one-shot HSE06 on r2SCAN+rVV10 orbitals and geometries gives a polar o-phase (Pca21) ZrO2 (100) film with 6 layers of metal ions and vacuum on both sides (polar axis c, 1×2 cell, bare, doped with 1 Ta for Zr and 1 N for O per 51 Å² cell, dopants in the second cation layer) (remark: not checked against measurements; the doped film is only metastable) an energy of solution with monoclinic TaON as reactant and monoclinic ZrO2 as product of 0.359 eV per Ta.

r2SCAN+rVV10 gives a free-standing rutile (P42/mnm) TiO2(110) slab with 6 cation layers (2×1 cell, bare, doped with 1 Ta for Ti and 1 N for O per 38 Å² cell, dopants in the second cation layer) (remark: not checked against measurements) a solution energy (taking up monoclinic TaON and giving off rutile TiO2) of 0.533 eV per Ta and a Δ(E_vac,near − E_vac,far) on doping (faces near to and far from the dopants) of 0.11 eV.